Computed values

- orthorhombic Ta4SrO11 (space group Cmmm): r2SCAN D_calc 7.47 g/cc, formation energy ΔEcp relative to the most competing phases 38 meV per atom, cohesion energy 7.24 eV per atom
- cubic TiSr2GeO6 (space group Fm-3m): r2SCAN average volume per atom 11.4 Å3/atom
- triclinic Ti5Fe3O12 (space group P1): r²SCAN+U (remark: the magnetic order is undecided) maximum on-site magnetic moment 3.42 Bohr magnetons, volume magnetization μ0M 0.55 T, energy by which FM order is favored over the best competing order 0.5 meV per magnetic atom
- tetragonal SnCdTl2S4 (space group I-42m): r2SCAN average volume per atom 26.2 Å3/atom
- triclinic Ti2Cu5I13 (space group P1): HSE06 calculated E_gap 1.06 eV
- rhombohedral Cr4K3O8 (space group R-3m): PBE heat of formation -1.85 eV per atom
- orthorhombic PdCs2Br3Cl (space group Amm2): r²SCAN+rVV10 D_calc 3.90 g/cc, formation energy ΔEcp relative to the most competing phases 20 meV per atom, cohesion energy 3.13 eV per atom
- triclinic VLiCs3S5 (space group P-1): r2SCAN heat of formation -1.35 eV per atom
- cubic PbPd2Gd (space group Fm-3m): r2SCAN (remark: the magnetic order is undecided) magnetic moment per atom 0.00 μB/atom
- hexagonal Os3Ni3W2 (space group P-6m2): PBE heat of formation -0.04 eV per atom
- rhombohedral Rb6AsI3 (space group R-3c): r²SCAN+rVV10 D_calc 3.41 g/cc, cohesion energy 2.36 eV per atom
- tetragonal Pt2Mg3Sc2Li (space group P-4m2): r2SCAN ratio of the DOS at EF to the average DOS on the fuller side 1.85, average electronic DOS on the fuller side of EF 0.45 per eV per atom
- trirutile Fe2LiF6 (space group P42nm): r²SCAN+U maximum on-site magnetic moment 4.08 Bohr magnetons, volume magnetization μ0M 0.00 T, energy by which FM order is favored over the best competing order -36 meV per magnetic atom
- tetragonal CrCsCl3 (space group I4/mmm): r2SCAN magnetic moment per atom 0.00 μB/atom
- trigonal TiCu2Cl6 (space group P-3): r2SCAN heat of formation -1.27 eV per atom
- tetragonal FeCu2S2Cl (space group I-4m2): r2SCAN magnetic moment per atom 0.00 μB/atom